Simulation summary

| Crystal | Symmetry | Case | Method | Remark | Result |
|---|---|---|---|---|---|
| Sc2Ni2Zn | Immm | biaxially strained by -1.5% in the (010) plane | EV93 | - | density of states within about 0.2 eV of the Fermi energy 0.648 states/eV per atom |
| Al2TiO5 | Pnnm | +3% biaxial strain in the (010) plane, other dimensions held | DFT (PBEsol) | doubtful | mh* (harmonic average over directions) 4.157 m₀ |
| Gd3O | P6322 | - | hybrid DFT (HSE06) | - | density of states within about 0.2 eV of the Fermi energy 0.446 states/eV per atom; degree of spin polarisation around EF 42.17 %; highest spin magnetic moment among all atomic sites 7.289 Bohr magnetons |
| C6H9N3S2 | P21 | - | DD-RSH-CAM | - | theoretical VBM–CBM gap 4.21 eV |
| MnTiH6 | R-3m | - | DFT (PBEsol) | - | total magnetic moment per atom 0.13 Bohr magnetons per atom |
| Y2Pt2Co | Immm | at 15 gigapascals | DFT-LDA | - | density of states within about 0.2 eV of the Fermi energy 0.823 states/eV per atom |
| cubic perovskite strontium metasilicate | - | -1.5% (001) biaxial strain, out-of-plane dimension fixed | DFT (r2SCAN) | - | strain energy 8.028 meV atom⁻¹; average of the two in-plane principal stresses (tension taken as positive) -8.531 GPa |
| C4H4TlI3N2 | P-1 | - | r2SCAN+D3(BJ) | - | cell volume per atom 20.7 A^3/atom |